DFT results

When Nb9Ta7 (Pm-3m, #221) is calculated with r²SCAN, the unscreened Drude plasma frequency ħω_p is 8.29 eV, the lowest plasmon energy is 11.24 eV, the plasmonic quality factor −ε_1/ε_2 at 633 nm is 0.25, the solar absorptivity of the opaque material is 31 %, the fraction of daylight transmitted by a 10-nm-thick film is 32 % and the mean imaginary dielectric constant ε₂ due to interband transitions at wavelengths of 800 to 2500 nm is 7.9.
When Sr2Ag3Sn6 (P-62m) is calculated with r²SCAN, the unscreened Drude plasma frequency ħω_p is 3.40 eV, the minimum principal-axis bare plasma energy ħω_p,min is 2.89 eV, the lowest plasmon energy is 11.87 eV, the plasmonic quality factor −ε_1/ε_2 at 633 nm is 0.36, the solar absorptivity of the opaque material is 37 % and the fraction of daylight transmitted by a 10-nm-thick film is 22 %.
When AlIr4Si3Y2 (P-4m2, #115) is calculated with r²SCAN, the unscreened Drude plasma frequency ħω_p is 4.03 eV, the minimum principal-axis bare plasma energy ħω_p,min is 3.06 eV, the lowest plasmon energy is 19.42 eV, the plasmonic quality factor −ε_1/ε_2 at 633 nm is 0.01, the solar absorptivity of the opaque material is 45 % and the fraction of daylight transmitted by a 10-nm-thick film is 30 %.
When AuBa2GaRh (P4/nmm, #129) is calculated with r²SCAN, the unscreened Drude plasma frequency ħω_p is 2.35 eV, the minimum principal-axis bare plasma energy ħω_p,min is 1.52 eV, the lowest plasmon energy is 9.53 eV, the plasmonic quality factor −ε_1/ε_2 at 633 nm is 0.52, the solar absorptivity of the opaque material is 46 % and the fraction of daylight transmitted by a 10-nm-thick film is 45 %.
When HfPd2Zr (Amm2, #38) is calculated with r²SCAN, the unscreened Drude plasma frequency ħω_p is 3.49 eV, the minimum principal-axis bare plasma energy ħω_p,min is 3.29 eV, the lowest plasmon energy is 12.78 eV, the plasmonic quality factor −ε_1/ε_2 at 633 nm is 0.17, the solar absorptivity of the opaque material is 42 % and the fraction of daylight transmitted by a 10-nm-thick film is 28 %.
We ran r²SCAN on PdPt2Sr6 (P-31m, #162) and found that its unscreened Drude plasma frequency ħω_p is 2.17 eV, its minimum principal-axis bare plasma energy ħω_p,min is 1.65 eV, its lowest plasmon energy is 6.26 eV, its plasmonic quality factor −ε_1/ε_2 at 633 nm is 0.71, its solar absorptivity of the opaque material is 47 % and its fraction of daylight transmitted by a 10-nm-thick film is 55 %.
We ran r²SCAN on MgNi2Sc (P4/mmm, #123) and found that its unscreened Drude plasma frequency ħω_p is 5.79 eV, its minimum principal-axis bare plasma energy ħω_p,min is 5.64 eV, its lowest plasmon energy is 13.38 eV, its plasmonic quality factor −ε_1/ε_2 at 633 nm is 0.45, its solar absorptivity of the opaque material is 38 % and its fraction of daylight transmitted by a 10-nm-thick film is 42 %.
We ran r²SCAN on YCu8Zn4 (I4/mmm) and found that its unscreened Drude plasma frequency ħω_p is 5.77 eV, its minimum principal-axis bare plasma energy ħω_p,min is 5.15 eV, its lowest plasmon energy is 12.33 eV, its plasmonic quality factor −ε_1/ε_2 at 633 nm is 1.6, its solar absorptivity of the opaque material is 24 % and its fraction of daylight transmitted by a 10-nm-thick film is 35 %.